PBEsol predicts that SiO2 (P3121) (at 5 GPa) (remark: doubtful: it includes the strain energy of another functional's geometry) has a H − H(P6222) of -52.63 meV/atom.
r²SCAN+D3(BJ)-ATM predicts that α-cristobalite-type CO2 (P41212) (at 9 GPa) has a H − H(P6222) of -298.2 meV/atom.